Computed values

MACE-MPA-0 (machine-learned potential) run on Sr6AlFeO2 in Fm-3m, uniaxially strained by -0.5% along [111] (remark: without LO-TO splitting) finished: top zone-centre optical mode = 255 1/cm
PBEsol run on Cs2PdH4 in P42/mnm, uniaxially strained by +3.6% along [001] (remark: without LO-TO splitting) finished: top zone-centre optical mode = 1865 1/cm
PBEsol run on LuInSe2 in R3m (remark: without LO-TO splitting) finished: top zone-centre optical mode = 165 1/cm
HSE06 run on Mn2GaC in P63/mmc, on the lattice of Mo2GaC (remark: without LO-TO splitting) finished: top zone-centre optical mode = 508 1/cm
PBEsol run on ordered Rb0.5K0.5Se3At in R3 (remark: without LO-TO splitting) finished: top zone-centre optical mode = 254 1/cm
LDA run on tin monoselenide (SnSe) in Fmm2, under 2 GPa pressure (remark: without LO-TO splitting) finished: top zone-centre optical mode = 160 1/cm
r2SCAN run on Ti3Mo2Si2C7 in R3m, (0001) biaxial strain, ε_∥ = -2.25%, ε_⊥ = 0 (remark: without LO-TO splitting) finished: top zone-centre optical mode = 854 1/cm
HSE03 run on Sc4PSe3 in Pm-3m, +2% biaxial strain in the (111) plane (remark: without LO-TO splitting) finished: top zone-centre optical mode = 283 1/cm